Calculated properties

diamond cubic Si in Fd-3m, In on Si's site next to interstitial O, charge 0, spin 1/2, about Cs symmetry, nucleus: Si with 4 Si at 2.35 to 2.37 Å, 3.73 Å from the atom with the most spin, mean of 2 alike by hybrid DFT (HSE06) (remark: the isotropic part lacks core polarization) -> principal ²⁹Si hyperfine value (smallest in size) -14.4 MHz, principal ²⁹Si hyperfine value (middle in size) -14.9 MHz, principal ²⁹Si hyperfine value (largest in size) -27.5 MHz
4H-silicon carbide, carbon vacancy complexed with an arsenic substitutional on silicon, 4H polytype, charge 0, spin 1/2, on the hexagonal site of Si and the quasi-cubic site of C, about Cs symmetry, nucleus: Si with 3 C at 1.88 Å, with the most spin by hybrid DFT (HSE06) (remark: the isotropic part lacks core polarization) -> principal ²⁹Si hyperfine value (smallest in size) -370 MHz, principal ²⁹Si hyperfine value (middle in size) -371 MHz, principal ²⁹Si hyperfine value (largest in size) -522 MHz